Calculated properties

Formula; Case; Method; Remark; Mean Mo-Al bond length between added atoms and the substrate [Å]; Mean Mo-O bond length between added atoms and the substrate [Å]
Mo/Si-terminated A15 Mo3Si(100) under a thin melt-quenched Al2O3 layer; surface cell of 95 Å², layer of 52 atoms/nm², ensemble average over 2 samples; DFT-r2SCAN; a learned potential made the layer; 2.95; 2.21